Computed values

We ran DFT-LDA on Ga4SbAs2P (P-42m) and found that its highest zone-center phonon frequency of the computed cell is 334.2 1/cm and its mixing enthalpy with respect to P-43m Ga4As3P and P-43m Ga4Sb3P is 19.30 meV atom⁻¹.
We ran PET-OMAD-S (machine-learned potential) on BaSrAg4As4 (I41/amd) and found that its highest zone-center phonon frequency of the computed cell is 187.3 1/cm and its mixing enthalpy with respect to I4/mmm BaAg2As2 and I4/mmm SrAg2As2 is 3.030 meV atom⁻¹.
When Cd3S2Te (I-4m2) is calculated with r²SCAN, the highest zone-center phonon frequency of the computed cell is 275.3 1/cm.
We ran MACE-MPA-0+D3(BJ) (machine-learned potential) on ordered Hf0.5Zr0.5O2 (I41/a) and found that its highest zone-center phonon frequency of the computed cell is 694.2 1/cm and its mixing enthalpy with respect to P42/nmc ZrO2 and P42/nmc HfO2 is 0.817 meV atom⁻¹.